First-principles data

formula; space group; case; method; result
LiBa5Nb4O15; R-3m; Ta substituting for Nb (3-fold site), 1 in 4; r2SCAN; "cell length a 5.803 Å; cell length c 35.76 Å; mean dopant–neighbour distance over the 3 closest atoms 1.892 Å; relative change in volume per atom -0.014 %"
Pd6ScLa; #123; -; r2SCAN; "cell length a 4.103 Å; cell length c 8.128 Å"
Fe4CeB4; #86; osmium dopant on an iron site, doped with 6.25% osmium; r2SCAN; "cell length a 7.005 Å; cell length c 3.799 Å; mean dopant–neighbour distance over the 4 closest atoms 2.102 Å; relative change in volume per atom 1.706 %"
ilmenite-type zinc metatitanate; #148; arsenic dopant on a titanium site, 1 out of 8; HSE06; "cell length a 5.073 Å; cell length c 13.94 Å; mean dopant–neighbour distance over the 6 closest atoms 1.995 Å; relative change in volume per atom 0.416 %"
Sn2Pd3Ca2; #160; sodium dopant on a calcium site (11-fold site), doped with 25% sodium; r2SCAN; "cell length a 4.721 Å; cell length c 22.72 Å; mean dopant–neighbour distance over the 11 closest atoms 3.106 Å; relative change in volume per atom -2.169 %"
Al4As3Sb; #24; tin dopant on an antimony site, 1 out of 4; r2SCAN; "cell length a 5.771 Å; b-axis lattice constant 5.794 Å; cell length c 23.40 Å; mean dopant–neighbour distance over the 4 closest atoms 2.642 Å; relative change in volume per atom 0.203 %"
ZrIBr2; #38; tellurium dopant on a bromine site (site 1 of 3), 1 out of 16; r2SCAN+D3(BJ); "cell length a 6.356 Å; b-axis lattice constant 12.39 Å; cell length c 7.007 Å; mean dopant–neighbour distance over the 2 closest atoms 2.771 Å; relative change in volume per atom 0.182 %"
Zn4Se3Te; Pmm2; S substituting for Te, 1 in 4; r2SCAN+D3(BJ); "cell length a 4.088 Å; b-axis lattice constant 8.174 Å; cell length c 5.555 Å; mean dopant–neighbour distance over the 4 closest atoms 2.384 Å; relative change in volume per atom -1.669 %"
GaIn3Sc2N6; #8; -; r2SCAN; "cell length a 10.14 Å; b-axis lattice constant 4.576 Å; cell length c 6.385 Å"
ramsdellite-type titanium dioxide; -; selenium dopant on a titanium site, 1 out of 8; HSE06; "cell length a 9.534 Å; b-axis lattice constant 3.006 Å; cell length c 4.926 Å; mean dopant–neighbour distance over the 6 closest atoms 2.057 Å; relative change in volume per atom 3.568 %"
Hf3TiN4; C2/m; -; r2SCAN; "cell length a 9.999 Å; b-axis lattice constant 4.472 Å; cell length c 8.931 Å"
AuLi5O4; #12; -; HSE06; "cell length a 4.680 Å; b-axis lattice constant 9.460 Å; cell length c 4.673 Å"
SnZrS4; -; 2D sheet; HSE06; "cell length a 3.662 Å; b-axis lattice constant 12.77 Å; distance between the outermost atomic planes 3.083 Å"
β-MoGe2; I4/mmm; Pb substituting for Mo, 1 in 9; r2SCAN; "cell length a 3.383 Å; cell length c 8.340 Å; mean dopant–neighbour distance over the 10 closest atoms 2.891 Å; relative change in volume per atom 5.770 %"
InCu5Au6; -; (001) slab, thickness ≈ 13 Å, indexed as {110} in the underlying cubic cell; PBEsol; "cell length a 4.473 Å; b-axis lattice constant 6.067 Å; average distance from each atom to its closest neighbor 2.648 Å; distance between the outermost atomic planes 11.18 Å"
ReW3Se8; #44; sulfur dopant on a selenium site (site 4 of 4), 1 out of 16; r2SCAN+rVV10; "cell length a 3.282 Å; b-axis lattice constant 26.30 Å; cell length c 5.696 Å; mean dopant–neighbour distance over the 3 closest atoms 2.388 Å; relative change in volume per atom -0.565 %"